Simulation summary

* H transfer to the surface (Si3H8* → SiH3SiH2SiH2* + H*) on the Si-terminated (112) slab of tetragonal MoSi2 with a preadsorbed I layer of 5.6 atoms nm⁻², 1.24 nm² cell: rev-vdW-DF2 (remark: not checked against measurements; the surface itself rearranges; the layer rearranges into a higher form than its reference, and a lower one may exist; the search may have missed a lower arrangement of the layer) energy of reaction with all species adsorbed separately 0.00 eV
* reaction Al(CH3)(Cp)* → Al(Cp)* + CH3* on Al/Ru-terminated RuAl(110): optB88-vdW//rev-vdW-DF2 (remark: this method puts whole depositions too far uphill; an adsorbate's ring lies on the surface, and has nearly left its metal) energy of reaction with all species adsorbed separately 0.41 eV
* the reaction CHC(CF3)(O)O* → CF3C(O)O* + CH* on Ir(100): optB88-vdW//rev-vdW-DF2 (remark: not checked against measurements) energy of reaction with all species adsorbed separately -1.13 eV
* the reaction Rh(cyclo[C(CHCH3)CHCHCHCH])(cod)* → Rh(cod)* + cyclo[C(CHCH3)CHCHCHCH]* on Rh(211), cod: 1,5-cyclooctadiene: optB88-vdW//rev-vdW-DF2 (remark: this method puts whole depositions too far uphill; a bond is so stretched that an adsorbate may be little more than its pieces; an adsorbate's ring lies on the surface, and has nearly left its metal) energy of reaction with all species adsorbed separately -0.98 eV
* the reaction H2O* + O* → 2 OH* on Al-terminated Ni2Al3(10-11): rev-vdW-DF2 (remark: not checked against measurements) energy of reaction with all species adsorbed separately -0.76 eV
* the reaction CH3CH2OH* → CH3CHOH* + H* on Mo(110) precovered with 3.6 PF3 per nm², 1.12 nm² cell: optB88-vdW//rev-vdW-DF2 (remark: not checked against measurements) energy of reaction with all species adsorbed separately -0.14 eV
* rutile SnO2(110) fluorinated to a coverage of 9.3 F atoms/nm², ligand transfer F* + Si(CH3)4 → CH3* + SiF(CH3)3, which hands CH3 to a top Sn atom (originally bonded to 5 O and 1 F), 1.29 nm² cell: r2SCAN+rVV10 (remark: not checked against measurements; sensitive to the slab's thickness; the product has a lower form) ΔE (separated reactants → separated products) 0.69 eV, energy to desorb the gaseous product 1.46 eV
* otherwise clean InAs(110), reaction Al(CH3)2* → AlCH3* + CH3* (decomposition of an adsorbed fragment; the group's CH3 moves to a surface In atom that is bonded to its site, and its Al atom bonds to a surface As atom that is two bonds from its site) at two bonded surface atoms (In-CH3 and As-Al(CH3)2), 1.57 nm² cell: HSE06-D3(BJ)//r2SCAN+rVV10 (remark: not checked against measurements; the surface rearranged as it relaxed) Δ_rE 0.50 eV, reaction energy to the product, at the best site found 0.11 eV